Computed values

compound  space group  case  functional  remark  result
WS2  P63/mmc  cleavage on the (0001) plane, 2H polytype, cut between atomic planes 3.12 Å apart, with S outermost on both sides  r²SCAN+rVV10  -  cleavage stress σ at an opening of 1.4 Å (unrelaxed) 1.28 GPa; cleavage stress σ at an opening of 1.9 Å (unrelaxed) 0.87 GPa; cleavage stress σ at an opening of 2.6 Å (unrelaxed) 0.53 GPa; cleavage stress σ at an opening of 3.6 Å (unrelaxed) 0.27 GPa
gas-phase dissociative ionization e⁻ + RhH(chd) → RhH + chd⁺ + 2 e⁻  -  chd: 1,3-cyclohexadiene  CCSD(T)//ωB97X-D3(BJ)  not checked against measurements; some of this molecule's thresholds have a large triples correction  thermochemical reaction threshold ΔE(0 K) 10.58 eV
4H-carborundum  P6_3mc, hexagonal  complex formed by a vanadium atom occupying a Si lattice site and a missing C atom, hexagonal-site C plus hexagonal-site Si, spin moment 1 μB at q = 0, 0 μB at q = -1  r2SCAN  the spin is unsure; such values missed their lab check  photoluminescence linewidth at 0 K for recombination of a conduction-band electron with the defect in charge state 0 0.40 eV; luminescence band width at 0 K for capture of a hole by the defect with charge -1 0.36 eV
amorphous Ga-Zn-O with Ga:Zn = 1:2  -  Ga atom (bonded to 4 O; 3.47 Å from the defect) at an O vacancy (charge 0; the missing O was bonded to 1 Ga and 2 Zn; nearest metals Zn at 1.3 Å, Ga at 1.6 Å, Zn at 1.7 Å, Zn at 3.4 Å and Ga at 3.5 Å)  r2SCAN  not checked against measurements; a learned potential made the glass; with the core hole its sign may differ  initial-state gallium 1s core-electron binding energy minus its mean value in the film without defects 0.26 eV; defect-induced initial-state shift in the Ga 1s binding energy of the same atom -0.03 eV
single HfSe2 sheet on a polar monolayer Al2Se3 substrate of the α-In2Se3 structure type  -  1×1 stacked on 1×1, lattice mismatch accommodated by straining the polar layer, when its dipole moment, initially directed away from HfSe2, is reversed  optB86b-vdW  not checked against measurements; rough, as the gap is nearly or fully closed  Δ[φ(vacuum above) − φ(vacuum below)] 3.177 V; shift in VB offset, HfSe2 VB top minus polar-layer VB top -1.433 eV; ΔCBO (HfSe2 CBM − polar-layer CBM) -1.362 eV; change in the mean on-site electrostatic potential of HfSe2 referenced to that of the polar layer 1.418 V
the reaction Ru(Me-amd)2(CO)2* → Ru(Me-amd)2(CO)* + CO* on Ru(10-15) precovered with 11.8 H per nm²  -  1.69 nm² cell, Me-amd: N,N'-dimethylacetamidinate  harmonic transition-state theory on RPBE//rev-vdW-DF2  any barrier to entering the layer is left out; DFT didn't follow the whole path; may be too fast, as any rise to the separated fragments isn't counted  log10(reaction probability per collision from the gas) at 300 °C, site blocking by the layer ignored -17.2
fluorinated (0001)-oriented alpha-phase Al2O3, fluorine areal density 10.2×10¹⁴ cm⁻²  -  ligand transfer F* + SiBr4 → Br* + SiFBr3, which hands Br to a top Al atom (originally bonded to 2 O and 2 F), 1.37 nm² supercell  r²SCAN+rVV10  the starting site has a lower form  r(Br-Al) at the TS, bond formed 2.38 Å; r(Si-F) at the TS, bond formed 1.84 Å; Si-Br separation at the saddle point (bond broken in the reaction) 2.67 Å; F-Al separation at the saddle point (bond broken in the reaction) 1.81 Å; ω_imag at the TS, lower bound on its absolute value 57 cm-1
InGaZnO4 (amorphous)  -  reaction In-O + HCl → In-Cl + H-O of one molecule with one In-O bond, at a representative 2.2 Å In–O bond, with the attacked In coordinated by 5 O, and the leaving O by 2 Zn and 2 In at 103°, 104° and 105° to that bond  r²SCAN+rVV10  a learned potential made the glass; other bonds change too; the molecule falls apart with no barrier  reaction-energy zero-point correction ΔZPE (free gas and pristine glass as reference) 0.17 eV
near-interface oxygen vacancy in a-HfO2/a-Al2O3  -  z = 0.1 Å into a-Al2O3 (z = 0 at interface 1), bonding neighbors: 1 Al, 2 Hf  HSE06  one site in one model; shallow levels aren't counted; the defect moves or rebonds away from this site; a lower structure may be missing  energetically favored charge state with the Fermi level at the top of the valence band of amorphous HfO2 2 e; thermodynamically stable charge state for E_F at the a-HfO2 CBM -2 e
wurtzite GaN  P63mc  Be on Ga's site next to Ca on Ga's site, charge -1, spin 1/2, about C1 symmetry, nucleus: N with 1 Be at 1.79 Å and 3 Ga at 1.94 to 1.95 Å, 2.65 Å from the atom with the most spin  DD-PBE0 on HSE06 geometries  -  ¹⁴N isotropic hyperfine coupling constant 15.1 MHz; axial part b of the ¹⁴N hyperfine interaction (A∥ = a_iso + 2b) 5.23 MHz; C_Q(¹⁴N) -0.77 MHz; net spin within the atom's Voronoi cell 0.099 electrons
gaseous MnCp(CO)(CNMe)  -  name: carbonyl(cyclopentadienyl)(methyl isocyanide)manganese  PBE0-D3(BJ)//ωB97X-D3(BJ)  not checked against measurements; a ground state's spin is unsure  vertical IP 5.98 eV; IE_ad 5.80 eV; vertical first electron affinity 0.16 eV; adiabatic EA 0.96 eV
amorphous mixed oxide of indium, gallium and zinc in the atomic proportions 2:1:3  -  O atom (bonded to 1 In and 3 Zn; to 2 In and 2 Zn without the defect; 3.72 Å from the defect) at an O vacancy (charge 0; the missing O was bonded to 3 In and 1 Zn; nearest metals In at 2.2 Å, In at 2.3 Å, Zn at 2.4 Å, Zn at 3.2 Å and Zn at 3.2 Å)  HSE06 on r²SCAN geometries  such values missed their lab check; a learned potential made the glass; it may ionize in a larger cell; includes a lasting rearrangement of the glass  ¹⁷O quadrupole coupling constant (C_Q) -2.12 MHz
Si–O bond cleavage in SiF3-OSi(OH)3 (a cluster model of SiO2) by HF2⁻ in aqueous solution  -  1 M etchant, 6 more waters treated explicitly, associative channel, distinct from the lowest-lying path found  ωB97M-V/SMD//B3LYP-D4  this method missed its lab check; rough, as a constrained structure stands in for a saddle  overall free-energy barrier ΔG‡ (25 °C, largest climb from the reactants or any earlier minimum) 33.1 kJ mol⁻¹
bare W(110)  -  ordered monolayer of the phosphonic acid C7H9O3P (R-PO(OH)2 → RPO3H* + ½ H2, R = benzyl)  rev-vdW-DF2  this kind of calculation missed its lab check  grafting density giving the lowest per-molecule energy (of 3.54, 4.04 and 4.72) 4.04 molecules/nm²
α-quartz silicon(IV) oxide  -  complex formed by a B atom occupying a Si lattice site and a Na interstitial, charge -1, spin 1/2, about C1 symmetry, nucleus: Si with 4 O at 1.66 to 1.75 Å, with the most spin  PBEsol on HSE06 geometries  this charge is never the stable one; the isotropic part lacks core polarization  isotropic HFCC of ²⁹Si -891 MHz; ²⁹Si dipolar hyperfine coupling T (A∥ = a_iso + 2T) -31.6 MHz
C2H6* → C2H5* + H* on Rh(100)  -  -  RPBE//rev-vdW-DF2  the reactant is unbound in this method, so this means little  E_TS − E_IS, with the adsorbed reactant as initial state 0.69 eV
amorphous mixed oxide of indium, gallium and zinc in the atomic proportions 3:1:1  -  In atom (bonded to 4 O and 1 H; to 5 O without the defect; 1.83 Å from the defect) at an O vacancy holding two H (charge 0; as two H on metals; the missing O was bonded to 4 In; nearest metals In at 2.1 Å, In at 2.2 Å, In at 2.4 Å, In at 2.6 Å and In at 3.8 Å)  r2SCAN  not checked against measurements; a learned potential made the glass; the structure isn't a minimum in HSE06; with the core hole its sign may differ  initial-state indium 1s core-electron binding energy minus its mean value in the film without defects 0.32 eV; defect-induced initial-state shift in the In 1s binding energy of the same atom 0.00 eV
interstitially incorporated H in amorphous In–Ga–Sn–Zn–O (atomic ratio In:Ga:Sn:Zn = 2:1:1:2)  -  charge: -1, H–Zn bond: 1.75 Å, H–In bond: 1.76 Å, nearest O to H: 2.31 Å  r2SCAN  a learned potential made the glass; this method's wavenumbers just missed their lab check  largest harmonic wavenumber of the hydrogen vibrations 1803 cm-1; net Bader charge of H -0.40 e
otherwise Cl-passivated Si(001)-(2×1) surface  -  band of the bend of SiH bonded to two Cl and Si (the lower in wavenumber of 2 such; one mode per cell) at the reacting site after the step SiHCl3(g) → SiHCl2* + Cl* (at the two atoms of one dimer (bare Si and bare Si)), 2.4 nm² surface cell  rev-vdW-DF2  not checked against measurements; the product may have lower forms  integrated IR absorption intensity per cell, polarised along the surface normal 47 km/mol
ordered Hf0.5Zr0.5O2  Pc, monoclinic  complex formed by an Y atom occupying a Zr lattice site and an Y atom occupying a Zr lattice site, polar orthorhombic phase, alternating Hf/Zr (001) layers, charge state 0  r2SCAN  such values missed their lab check  O 1s binding energy shift from the defect-free crystal in the initial-state approximation, for one atom 3.1 Å from the defect centre (lower value of 2 site types at this distance) -0.46 eV; initial-state O 1s core-level shift (CLS, binding-energy scale) from pristine bulk for one atom in the shell 3.1 Å from the defect center, higher in value of the shell's 2 site classes -0.09 eV; initial-state O 1s core-level binding energy shift relative to the pristine crystal for an atom 3.3 Å from the defect center -0.39 eV; initial-state O 1s core-level binding energy shift relative to the pristine crystal for an atom 3.7 Å from the defect center 0.10 eV; initial-state O 1s core-level binding energy shift relative to the pristine crystal for an atom 3.9 Å from the defect center -0.31 eV; initial-state O 1s core-level binding energy shift relative to pristine bulk for an atom 4.0 Å from the defect center (3rd highest value among 3 inequivalent site types at that distance) -0.31 eV
zinc monoselenide (ZnSe)  F-43m, cubic  sheared along [1-10] on (111), cell otherwise free to relax  HSE06 on r²SCAN geometries  the same calculation in r2SCAN missed its lab check  theoretical shear strength estimated at the r2SCAN peak-stress strain 5.16 GPa
the transition state of the gas-phase protolysis VOCl3 + HCOOH → VO(HCOO)Cl2 + HCl  -  singlet path  ωB97X-D3(BJ)  -  V···Cl separation in the bond undergoing cleavage 2.71 Å; Mayer bond order of the breaking V–Cl bond 0.42; H···O separation in the bond undergoing cleavage 1.52 Å; Mayer bond order of the breaking H–O bond 0.18; distance between the V and O atoms of the bond being made 1.85 Å; Mayer bond index for the forming V-O bond 0.72
amorphous In-Ga-O with In:Ga = 2:1  -  In atom (bonded to 5 O; to 6 O without the defect; 3.51 Å from the defect) at interstitial H (charge -1; as a hydroxyl; nearest metals In at 2.5 Å, In at 2.6 Å, In at 2.7 Å, Ga at 2.8 Å and Ga at 3.1 Å)  HSE06 on r²SCAN geometries  such values missed their lab check, which had only other elements; a learned potential made the glass; metals trap two of the electrons, and in HSE06 such forms are almost never as stable as charge +1; includes a lasting rearrangement of the glass  ¹¹⁵In quadrupole coupling C_Q (eQV_zz/h) 179 MHz
amorphous Ga-Zn-O with Ga:Zn = 1:1  -  O atom (bonded to 3 Ga at 1.83 to 2.03 Å), defect-free, melt-quenched sample 3  HSE06 on r²SCAN geometries  such values missed their lab check; a learned potential made the glass  ¹⁷O quadrupole coupling constant (C_Q) 5.28 MHz